Simulation summary

Within DFT-r2SCAN, diffusion of interstitial C in ordered zinc-blende In₀.₅Ga₀.₅As (No. 115) (neutral charge state, unpaired electrons: 2) (remark: The search reached its limit of time before it had tried every likely hop, so a lower path is likelier than usual; In r2SCAN, with 0 unpaired electrons, a form that isn't compact lies up to 0.2 eV below the one that the barrier counts from; In r2SCAN, at the highest saddle, a mostly filled level lies 0.22 eV above the host's conduction edge, so with that method's gap the defect may not hold this charge there; In HSE06 the form with 0 unpaired electrons is 0.08 eV lower, and its own barrier is 0.68 eV) is found to have a migration barrier (within the (0 0 1) plane) of 0.67 eV and a upper bound on the migration barrier (in all three dimensions) of 1.80 eV.
The Al–vacancy pair moving on the Ga sublattice in zinc-blende GaAs (3- charge state) was studied in DFT-r2SCAN (remark: this method missed its lab check), where its migration barrier (in all three dimensions) equals 2.03 eV.
Diffusion of interstitial C in hexagonal BN (neutral charge state, unpaired electrons: 2) was studied in CCSD(T) embedded in RPA+ (remark: this method missed its lab check), where its migration barrier (within the (0 0 1) plane) equals 0.63 eV.
Within DFT-HSE06, Al migration by the vacancy mechanism in GeO2 (rutile, on Ge's site, paired with a vacancy of Ge, charge -5) (remark: The guest and the vacancy have formal charges of one sign, so they may repel, and be kept together only by the definition; this method missed its lab check) is found to have a migration barrier (along [1 -1 0]) of 2.62 eV.
Within DFT-r2SCAN, H migration by the interstitial mechanism in TaC (Fm-3m) (rock-salt) is found to have a migration barrier (in all three dimensions) of 0.46 eV.
Diffusion of interstitial Sn in monoclinic HfO₂ (No. 14) (neutral charge state) was studied in DFT-HSE06, where its migration barrier (along [1 0 1]) equals 2.12 eV.
Within DFT-HSE06, diffusion of interstitial Ar in β-Si₃N₄ (No. 176) (neutral charge state) is found to have a migration barrier (along [0 0 1]) of 0.05 eV.
Diffusion of interstitial S in fluorite-type CaF₂ (No. 225) (2+ charge state) was studied in DFT-HSE06, where its migration barrier (in all three dimensions) equals 1.03 eV.
Sn migration by the interstitial mechanism in Al2O3 (C2/m) (θ-phase, charge +4) was studied in DFT-r2SCAN (remark: r2SCAN's barrier changed by +0.51 eV from the smaller supercell to the larger, so it may not be converged in the cell's size; In r2SCAN a form with the displaced host atom further from the guest, or the host further rearranged, lies up to 0.4 eV below the lowest compact form; The r2SCAN search in 100 sites also met a path whose top is at only about 1.6 eV), where its migration barrier (along [0 0 1]) equals 2.20 eV, its upper bound on the migration barrier (within the (1 0 0) plane) equals 2.58 eV and its upper bound on the migration barrier (in all three dimensions) equals 2.76 eV.
Diffusion of interstitial Sb in ordered ferroelectric Hf₀.₅Zr₀.₅O₂ (No. 7) (1- charge state) was studied in DFT-HSE06 (remark: In r2SCAN a form with the displaced host atom further from the guest, or the host further rearranged, lies up to 0.4 eV below the lowest compact form), where its migration barrier (along [0 0 1]) equals 1.10 eV.
Diffusion of interstitial Co in 3C-SiC (1+ charge state, unpaired electrons: 2) was studied in DFT-r2SCAN (remark: this method missed its lab check), where its migration barrier (in all three dimensions) equals 2.24 eV.
The Zr–vacancy pair moving on the Ni sublattice in fcc Ni (No. 225) was studied in DFT-r2SCAN, where its migration barrier (in all three dimensions) equals 1.42 eV, its top of the highest hop in which the guest moves equals 0.18 eV, its activation energy of diffusion equals 2.45 eV, its vacancy formation energy equals 1.52 eV and its solute-vacancy binding energy (positive if they attract) equals 0.48 eV.
Within RPA+ on r2SCAN's orbitals, migration of the O vacancy in rutile TiO₂ (2+ charge state) (remark: not checked against measurements) is found to have a migration barrier (one hop, over the second shortest distance, 2.78 Å) of 1.22 eV.
Within DFT-HSE06, diffusion of interstitial In in zinc-blende AlAs (1+ charge state) is found to have a migration barrier (in all three dimensions) of 0.63 eV.
Within DFT-r2SCAN, diffusion of interstitial He in rhombohedral AlLaO₃ (No. 167) (neutral charge state) is found to have a migration barrier (in all three dimensions) of 0.92 eV.
Within r2SCAN on a learned potential's paths, migration of the Si vacancy in tetragonal Si₃C (No. 115) (path: the easiest) is found to have a migration barrier of 1.75 eV.
Within RPA+ on r2SCAN's orbitals, Cl migration by the interstitial mechanism in MoS2 (bulk 2H, charge +1) (remark: In this method r2SCAN's two structures are level within 0.03 eV, so they probably aren't its own minimum and saddle, and its own barrier may be higher; this method missed its lab check) is found to have a migration barrier (within the (0 0 1) plane) of 0.00 eV.
Migration of the Sr vacancy in tetragonal MoSrO₄ (ion charge: 2, path: the easiest) was studied in r2SCAN on a learned potential's paths, where its migration barrier equals 1.86 eV.
The Mg–vacancy pair moving on the In sublattice in zinc-blende InP (4- charge state) was studied in DFT-HSE06 (remark: The guest and the vacancy have formal charges of one sign, so they may repel, and be kept together only by the definition; In r2SCAN a form with the empty site further from the guest, or the host further rearranged, lies up to 0.2 eV below the lowest compact form; this method missed its lab check), where its migration barrier (in all three dimensions) equals 1.70 eV.
Diffusion of interstitial W in diamond-cubic Ge (No. 227) (neutral charge state) was studied in DFT-r2SCAN (remark: At the highest saddle the closed shell isn't the lowest electronic state; If the spin changes on the way, to 2 unpaired electrons, the barrier in r2SCAN in the smaller cell could be as low as 0.76 eV; If the spin changes on the way, to 4 unpaired electrons, the barrier in r2SCAN in the smaller cell could be as low as 0.84 eV), where its migration barrier (in all three dimensions) equals 1.14 eV.
Se migration by the vacancy mechanism in InSiSe3 (P-31m) (charge: -2, path: the easiest) was studied in r2SCAN+rVV10 on a learned potential's paths, where its migration barrier equals 1.71 eV.
Diffusion of interstitial Sb in ordered crystalline ZnGaInO₄ (No. 10) (5+ charge state) was studied in DFT-HSE06 (remark: In r2SCAN a form with the displaced host atom further from the guest, or the host further rearranged, lies up to 0.8 eV below the lowest compact form; The lowest form's or the saddle's largest moves, in the smaller cell and then in HSE06, add up to over 0.8 Å, so HSE06's value is less sure), where its migration barrier (along [0 1 0]) equals 2.08 eV.
Diffusion of interstitial Ta in β-Ga₂O₃ (No. 12) (3+ charge state) was studied in DFT-HSE06 (remark: In r2SCAN a form with the displaced host atom further from the guest, or the host further rearranged, lies up to 0.5 eV below the lowest compact form), where its migration barrier (along [0 0 1]) equals 1.32 eV.
Within RPA+ on r2SCAN's orbitals, diffusion of interstitial Ag in diamond-cubic C (neutral charge state, unpaired electrons: 3) (remark: If the spin changes on the way, to 1 unpaired electrons, the barrier in r2SCAN could be as low as 4.51 eV; If the spin changes on the way, to 1 unpaired electrons, the barrier in HSE06 could be as low as 4.36 eV; The program warned of lost_moment) is found to have a migration barrier (in all three dimensions) of 5.85 eV.
Diffusion of interstitial N in monoclinic ZrO₂ (3+ charge state) was studied in CCSD(T) embedded in RPA+ (remark: this method missed its lab check), where its migration barrier (within the (1 0 0) plane) equals 1.76 eV.
Within RPA+ on r2SCAN's orbitals, the N–vacancy pair moving on the O sublattice in zircon-type HfSiO₄ (1- charge state) (remark: At the highest saddle the closed shell isn't the lowest electronic state; this method missed its lab check) is found to have a migration barrier (along [0 1 0]) of 4.07 eV.
Migration of the O vacancy in cubic Ti₃Zn₂O₈ (No. 212) (ion charge: -2, path: the easiest) was studied in HSE06 on a learned potential's paths, where its migration barrier equals 0.84 eV.
Within HSE06 on a learned potential's paths, migration of the Zn vacancy in rhombohedral ordered ZnTe₀.₂₅Se₀.₇₅ (No. 160) (ion charge: 2, path: the easiest) is found to have a migration barrier of 1.20 eV.
Diffusion of interstitial Ta in garnet Al₅Y₃O₁₂ (No. 230) (5+ charge state) was studied in DFT-r2SCAN (remark: In r2SCAN a form with the displaced host atom further from the guest, or the host further rearranged, lies up to 0.5 eV below the lowest compact form), where its migration barrier (in all three dimensions) equals 2.06 eV.
Ca migration by the interstitial mechanism in Ca6AuIn2 (P42/mnm) (path: the easiest) was studied in r2SCAN on a learned potential's paths, where its migration barrier equals 0.05 eV.
Within HSE06 on a learned potential's paths, diffusion of interstitial As in cubic ordered GaSb₀.₂₅As₀.₇₅ (No. 215) (path: the easiest) is found to have a migration barrier of 0.68 eV.
Diffusion of interstitial B in zinc-blende ZnS (3+ charge state) was studied in RPA+ on HSE06's orbitals (remark: this method missed its lab check), where its migration barrier (in all three dimensions) equals 1.11 eV.